Simulation summary

- fluorinated monoclinic HfO2(001), with 7.6 bridging F per nm², etch step *HfF2 + HF(g) → *HfF2-F + H (on 1 O) (HF splitting its H-F bond), 1.06 nm^2 surface supercell: r²SCAN+rVV10 (remark: the surface is metastable, as it has a lower form) d_Hf-F (new bond, product) 1.92 Å